{"formula": "wurtzite HgTe", "sg": "P63mc, hexagonal", "xc": "r2SCAN meta-GGA", "formation enthalpy [eV per atom]": -0.19, "experiment": "HgTe (F-43m): formation enthalpy -7.6 kcal/mol (298 K)"}
{"formula": "Ru2WZn", "sg": "P4/mmm, tetragonal", "xc": "r2SCAN meta-GGA", "formation enthalpy [eV per atom]": -0.12}
{"formula": "GeSSc2", "sg": "P3m1, trigonal", "xc": "DFT-LDA", "remark": "doubtful: it includes the strain energy of another functional's geometry", "formation enthalpy [eV per atom]": -1.39}
{"formula": "Cu5Pt4Rh", "sg": "C2/m, monoclinic", "xc": "SevenNet-l3i5 (machine-learned potential)", "formation enthalpy [eV per atom]": -0.11}
{"formula": "Co3NiRh", "sg": "Imm2, orthorhombic", "xc": "DFT (PBEsol)", "formation enthalpy [eV per atom]": 0.06}
{"formula": "TiTe2", "sg": "P63/mmc", "xc": "RPA@r2SCAN", "formation enthalpy [eV per atom]": -0.68, "experiment": "TiTe2 (P-3m1): formation enthalpy -50.9 kcal/mol"}
{"formula": "Ir3NiSi2", "sg": "Ibam, orthorhombic", "xc": "DFT (PBEsol)", "formation enthalpy [eV per atom]": -0.48}
{"formula": "FeNiPt6", "sg": "I4/mmm, tetragonal", "xc": "DFT-LDA", "remark": "doubtful: it includes the strain energy of another functional's geometry", "formation enthalpy [eV per atom]": -0.08}
{"formula": "MoO3", "sg": "Cmcm, orthorhombic", "xc": "HSE06 hybrid DFT", "remark": "doubtful: it includes the strain energy of another functional's geometry", "formation enthalpy [eV per atom]": -1.83, "experiment": "MoO3 (orthorhombic, Pnma): formation enthalpy -1.93 eV/atom (298 K)"}
{"formula": "Rb3SeTe3V", "sg": "R3m, rhombohedral", "xc": "PET-OMat-S (machine-learned potential)", "formation enthalpy [eV per atom]": -0.82}
{"formula": "Au2Br8Sn", "sg": "P-1, triclinic", "xc": "r2SCAN+D3(BJ)", "formation enthalpy [eV per atom]": -0.50}
{"formula": "MoS7SeW3", "sg": "P3m1, trigonal", "xc": "r2SCAN+D3(BJ)", "formation enthalpy [eV per atom]": -0.95}
{"formula": "La2CoIn8", "sg": "P4/mmm", "xc": "PET-OMat-S (machine-learned potential)", "formation enthalpy [eV per atom]": -0.37}
{"formula": "CuAgB2S4", "sg": "I-4", "xc": "r2SCAN+D3(BJ)", "remark": "doubtful: it includes the strain energy of another functional's geometry", "formation enthalpy [eV per atom]": -0.42}
{"formula": "Fe4Ga3Ge", "sg": "P4/mmm, tetragonal", "xc": "PET-OMat-S (machine-learned potential)", "formation enthalpy [eV per atom]": -0.03}
{"formula": "Co3Ge2Se2", "sg": "R-3m", "xc": "rSCAN", "remark": "doubtful: it includes the strain energy of another functional's geometry", "formation enthalpy [eV per atom]": 0.02}
{"formula": "CuSn", "sg": "P6/mmm", "xc": "SCAN+rVV10", "remark": "doubtful: it includes the strain energy of another functional's geometry", "formation enthalpy [eV per atom]": 0.08}
{"formula": "LaYAsSb", "sg": "R3m", "xc": "HSE06 hybrid DFT", "formation enthalpy [eV per atom]": -1.61}
{"formula": "Hf3TiP4", "sg": "P-6m2", "xc": "BEEF-vdW", "remark": "doubtful: it includes the strain energy of another functional's geometry", "formation enthalpy [eV per atom]": -1.24}
{"formula": "AlSiZr6", "sg": "P-6m2, hexagonal", "xc": "HSE06 hybrid DFT", "remark": "doubtful: it includes the strain energy of another functional's geometry", "formation enthalpy [eV per atom]": -0.34}
{"formula": "Hf2Se3", "sg": "R-3, rhombohedral", "xc": "r2SCAN meta-GGA", "formation enthalpy [eV per atom]": -1.44}
{"formula": "Ca4ClPS2", "sg": "I4/mmm, tetragonal", "xc": "PET-OMAD-S (machine-learned potential)", "formation enthalpy [eV per atom]": -1.96}
{"formula": "GaMn2Ru", "sg": "P4/mmm, tetragonal", "xc": "WC", "remark": "not the ground state", "formation enthalpy [eV per atom]": -0.02}
{"formula": "Cd5SSeTe3", "sg": "Cm, monoclinic", "xc": "HSE06 hybrid DFT", "formation enthalpy [eV per atom]": -0.63}